When the gas-phase protolysis Nb(CH3)3Cl2 + HI → Nb(CH3)2Cl2I + CH4 is calculated with ωB97X-D3(BJ), the Nb-I distance (new bond in the first product) is 2.60 Å, the Nb-I Mayer bond order (new bond in the first product) is 1.16, the Hirshfeld charge on the Nb in the first product is 0.70 e, the H-C distance (new bond in the second product) is 1.10 Å and the H-C Mayer bond order (new bond in the second product) is 1.00.